Computed values

compound, case, theory, remark, E_TS − E(separated reactants) [eV]
"Si(100)-(2×1), with one OH and one H on each dimer, and every OH on the same side of the row", "reaction Si-H* + Ru(EtCp)2 → Si-Ru(EtCp)* + EtCpH (Ru(EtCp)2 = bis(ethylcyclopentadienyl)ruthenium) at a full inhibitor layer of (dimethylamino)trimethylsilane (bound by SiMe3(NMe2) + H* → SiC3H9* + C2H7N; 3.4 per nm²), 1.18 nm² cell", ωB97M-V//r²SCAN+rVV10, "not checked against measurements; from a constrained structure, not a true saddle", 7.10